Simulation summary

crystal & symmetry & case & functional & remark & result \\
\hline
CoAl$_6$ & R$\bar{3}$m, rhombohedral & Ga-for-Al substitution (Ga$_\text{Al}$) (site 1 of 3), 1 out of 24 & LDA & - & a 2.792 angstrom; c 45.51 angstrom; mean dopant–neighbour distance over the 3 closest atoms 2.411 angstrom; change in cell volume per atom -0.069 % \\
CdHgZnTe$_3$ & - & thin film exposing the (010) face, film thickness ca. 9 Å, Miller indices {100} in the underlying tetragonal lattice, S substitution at the outermost Te positions & HSE06@PBE & - & electron affinity 4.66 eV \\
Hf2TiCN2 & P3m1 & (11-20) surface, 9.5 Å film & rev-vdW-DF2 & - & electron work function 3.54 eV \\
GeSb2Se4 & R3m & sheet, 1 layer & r2SCAN & doubtful & ionization potential (IP) 5.81 eV \\
PtNi2Cu2Al5 & P3m1 & (11-20) surface, 4.0 Å film & LDA & - & specific surface energy 1.71 J/m² \\
BaSr$_2$Hf$_3$O$_9$ & P4/mmm, tetragonal & F-for-O substitution (F$_\text{O}$) (site 2 of 4), 1 out of 18 & RPBE & doubtful: it includes the strain energy of another functional's geometry & substitutional energy 1.31 eV \\
Al$_3$GaSe$_4$ & - & two-dimensional (2D) nanosheet & AM05 & doubtful & ionization potential (IP) 5.52 eV \\
CuAlCl4 & P-42c & neutral Cu interstitial, 24-atom cell & PBEsol & doubtful: the moment doesn't fit the electron count, so bands are partly filled on this k-mesh & M$_{tot}$ per cell 0.786 μB; largest single-site spin moment (m$_{max}$) 0.129 μB \\